Q: What does PBEsol give for trigonal TaNbCN (P3m1) (periodic 3/3 multilayer)?
A: The crystal density is 11.35 g/cm3, the average nearest-neighbor distance is 2.214 Å, the unit-cell parameter a is 2.979 Å, the length of lattice vector c is 17.14 Å, the average nearest-neighbor distance around N (CN = 6) is 2.237 Å and the average nearest-neighbor distance around C (CN = 6) is 2.234 Å.

Task: estimate the PET-OMAD-S (machine-learned potential) result for TiMo2RuN2 (Imm2).
Answer: cell volume per atom 12 Å³/atom

Q: What does HSE06 give for a two-dimensional structure of platinum selenide (PtSe2) (untwisted bilayer, Se over a subsurface Se site of the other layer)?
A: The IP is 5.2 eV.

Task: estimate the r2SCAN+rVV10 result for a two-dimensional structure of PtSSe (parallel bilayer, Se-on-Se stacking) (remark: doubtful).
Answer: IP 6.3 eV